1. Co<sub>2</sub>MnO<sub>6</sub> (P-1, No. 2): r²SCAN+U+rVV10 mean Bader basin volume (Co) 6.7 Å³, mean Bader basin volume (Mn) 6.7 Å³, mean Bader basin volume (O) 11.8 Å³
2. RbCu<sub>4</sub>F<sub>8</sub> (C2/m, No. 12): r²SCAN net moment 0.2 μB per atom
3. Zr<sub>4</sub>PdAg (P4/mmm, No. 123): r²SCAN mean Bader charge (Pd) -1.53 e, mean Bader charge (Ag) -1.18 e
4. Ba2SrB6O12 (R-3c): r²SCAN shifted to the HSE06 gap onset of direct absorption at 1 per μm 7.11 eV, computed onset above band gap 0.61 eV, onset of direct absorption at 10 per μm 8.43 eV, direct absorption at 589 nm 0.00 per μm, efficiency of an ideal solar cell 0.5 μm thick by direct absorption 0.0 %
5. CaCrSi<sub>2</sub>O<sub>6</sub> (Pbca, No. 61): HSE06 computed band gap 4.0 eV
6. Ba2ZnSn2 (C2/m): r²SCAN reflectance (450 nm) 53 %, reflectance (550 nm) 53 %, reflectance (633 nm) 53 %, reflectance (650 nm) 52 %
7. Bi2Cs3Te6U (C2/m, no. 12): r²SCAN+rVV10 mean Bader basin volume (Cs) 40.8 Å³, mean Bader basin volume (Bi) 27.1 Å³, mean Bader basin volume (U) 25.0 Å³, mean Bader basin volume (Te) 48.1 Å³
8. Hf<sub>2</sub>ZrSi<sub>2</sub> (P4/mbm, No. 127): r²SCAN plasma frequency 3.71 eV, rms Fermi velocity 3.73 ×10⁵ m/s, resistivity times mean free path 13.8 ×10⁻¹⁶ Ω m², lowest plasma frequency 3.50 eV, highest plasma frequency 4.10 eV, resistivity times mean free path along best axis 11.3 ×10⁻¹⁶ Ω m²
9. FrPbAs (R3m, No. 160): r²SCAN+rVV10 distance to the next valence band 0.71 eV
10. Ti<sub>6</sub>In<sub>2</sub>N (I4/mmm, No. 139): r²SCAN mean Bader basin volume (Ti) 13.2 Å³, mean Bader basin volume (In) 27.0 Å³, mean Bader basin volume (N) 12.3 Å³
11. TiTa<sub>3</sub> (Fm-3m, No. 225): r²SCAN log moment slope with log volume 5.12, hydrostatic bulk modulus 167 GPa
12. MoGa<sub>5</sub> (R-3c, No. 167): r²SCAN mean Bader charge (Mo) 0.14 e, mean Bader charge (Ga) -0.03 e
13. Mg<sub>12</sub>CuIn<sub>3</sub> (P4/mmm, No. 123): r²SCAN reflectance (450 nm) 83 %, reflectance (550 nm) 82 %, reflectance (633 nm) 86 %, reflectance (650 nm) 87 %
14. Dy<sub>7</sub>Co<sub>4</sub>InGe<sub>12</sub> (P4/m, No. 83): r²SCAN energy of formation -0.7 eV per atom
15. Li<sub>6</sub>CoOF<sub>6</sub> (C2/m, No. 12): r²SCAN+U mean electron mass 5.00 electron masses
16. K<sub>2</sub>In<sub>2</sub>GeO<sub>6</sub> (C2/m, No. 12): r²SCAN+SOC valence spin splitting 0.00 meV, valence spin splitting coefficient α 0.00 eV Å, conduction spin splitting 0.00 meV, conduction spin splitting coefficient α 0.00 eV Å
17. Tl<sub>3</sub>PaI<sub>2</sub>Cl<sub>6</sub> (C2/m, No. 12): r²SCAN+rVV10 mean Bader basin volume (Tl) 34.3 Å³, mean Bader basin volume (Pa) 17.7 Å³, mean Bader basin volume (I) 53.8 Å³, mean Bader basin volume (Cl) 31.8 Å³
18. Ca<sub>2</sub>Cu(Te<sub>2</sub>O<sub>4</sub>F<sub>2</sub>)(TeO<sub>3</sub>)<sub>2</sub> (P-1, No. 2): r²SCAN volume 16 Å³ per atom
19. HoAuSn (P6<sub>3</sub>mc, No. 186): r²SCAN states at the Fermi level 0.11 per eV per atom
20. YBiO<sub>3</sub> (R3c, No. 161): r²SCAN shifted to the HSE06 gap+SOC onset of direct absorption at 1 per μm 4.00 eV, computed onset above band gap 0.15 eV, onset of direct absorption at 10 per μm 4.10 eV, direct absorption at 589 nm 0.00 per μm, efficiency of an ideal solar cell 0.5 μm thick by direct absorption 0.0 %
21. KRh2Se4 (P2/m): r²SCAN+rVV10 nearest neighbours (Rh–Se) 2.47 Å, nearest neighbours (K–Se) 3.26 Å
22. La<sub>2</sub>Y<sub>2</sub>Mg (C2/m, No. 12): r²SCAN width of hyperbolic range 0.00 eV, mean interband ε2 from 800 to 2500 nm 48
23. Ba<sub>3</sub>Cu<sub>2</sub>RuO<sub>9</sub> (C2/m, No. 12): r²SCAN+U net moment 0.0 μB per atom
24. Rb<sub>2</sub>KNpCl<sub>6</sub> (P2<sub>1</sub>/c, No. 14): r²SCAN+rVV10 nearest neighbours (Np–Cl) 2.73 Å, nearest neighbours (K–Cl) 3.02 Å, nearest neighbours (Rb–Cl) 3.24 Å